Computed values

| Formula | System | Theory | Remark | Result |
|---|---|---|---|---|
| amorphous HfO₂ with a surface OH density of 6.7 nm⁻² | surface Hf atom (bonded to 6 O, and to Br of the adsorbate; 3.1 Å below the adsorbate-free surface's top heavy atom) beside intact adsorbed HfBr4, adsorbate coverage of 0.84 per nm² | r²SCAN on r²SCAN+rVV10 geometries | one small patch, and a learned potential made the glass | Bader atomic charge q(Hf) in the electronic ground state 2.64 e; final-state Bader charge of Hf, including the core-hole charge 2.77 e |
| amorphous SiO₂ with a surface Si-CH₃ density of 4.1 nm⁻² | Hf atom (in HfI3; bonded to 3 I, and to O of the surface) of reacted HfI4 (split into HfI3 (on O) and I (on Si)), adsorbate coverage of 0.69 per nm² | r²SCAN on r²SCAN+rVV10 geometries | one small patch, and a learned potential made the glass; other products may be lower | Bader atomic charge q(Hf) in the electronic ground state 2.13 e; final-state Bader charge of Hf, including the core-hole charge 1.97 e; number of electrons gained by the adsorbate on core-hole formation from Bader analysis, which overestimates the charge transfer 0.24 |